Calculated properties

Y5Ga3 (P6_3/mcm, #193) was studied in r2SCAN meta-GGA, where its density of states N(E) averaged over approximately EF ± 0.4 eV equals 1.038 states/eV per atom.
Within r2SCAN meta-GGA, ordered Ge0.875Si0.125 (Cm, #8) (+2.25% uniaxial strain along [100]) is found to have a maximum first-shell bond length around silicon of 2.436 angstrom and a mean lateral strain ε_lat of -0.340 %.